Calculated properties

When half-Heusler FeTiTe is calculated with DFT (r2SCAN), the volume per atom is 16.6 Å³/atom.

When iron cobalt germanide (FeCo5Ge3) (P63/mcm) is calculated with DFT (r2SCAN), the volume per atom is 11.6 Å³/atom.

When Sc3Rh4Cd (R-3m) is calculated with DFT (r2SCAN), the volume per atom is 16.4 Å³/atom.

When Lu2NiRhO6 (P21/c) is calculated with r2SCAN+U, the volume per atom is 10.9 Å³/atom.